DFT results

H3O⁺-assisted Si–O bond cleavage by HF in the low-k organosilicate cluster model Si(CH3)(OH)2-OSi(OH)3 in aqueous solution, associative mechanism, 3 additional explicit waters, preformed etchant complex at 1 mol/L
functional: ωB97M-V/C-PCM//B3LYP-D4
remark: this method missed its lab check
Gibbs free energy of the reactant complex relative to the separated reactants at 25 °C: 15.3 kJ mol⁻¹
G(TS1) − ΣG(isolated reactants) at 25 °C (Si–F bond formation and 2 H transfers): 49.2 kJ mol⁻¹
G(first intermediate, adduct) − G(separated reactants) at 25 °C: 19.7 kJ mol⁻¹
Gibbs free energy of the second transition state (H transfer) relative to the separated reactants at 25 °C: 47.0 kJ mol⁻¹
free energy of intermediate 2 (an adduct) with respect to the isolated reactants at 25 °C: 38.4 kJ mol⁻¹
relative Gibbs energy of intermediate 3 (adduct, 25 °C, separated reactants = 0): 38.2 kJ mol⁻¹